DFT results

Task: estimate the RPBE result for W (space group Pm-3n, #223) (A15 crystal, stretched in the [111] direction, cell otherwise free to relax) (remark: not checked against measurements; the functionals may not fail in the same way).
Answer: critical engineering strain ε_c at peak tensile stress 35 %

Q: What does DFT-r2SCAN give for Al3Ta (space group I4/mmm, #139) (tI8 D0₂₂, stretched along [100] under uniaxial stress) (remark: not checked against measurements; in r2SCAN an instability sets in before the peak)?
A: The critical engineering strain ε_c at peak tensile stress is 14.6 %.

Task: estimate the DFT-PBEsol result for GeNi (space group Pnma, #62) (MnP-type, b < a < c, uniaxial tension along [010], all other stress components relaxed) (remark: not checked against measurements).
Answer: critical engineering strain ε_c at peak tensile stress 15.9 %

Task: estimate the DFT-r2SCAN result for Rh2Si (space group Pnma, #62) (Co2Si-type, b < a < c, uniaxial tension along [001], all other stress components relaxed) (remark: not checked against measurements).
Answer: critical engineering strain ε_c at peak tensile stress 20 %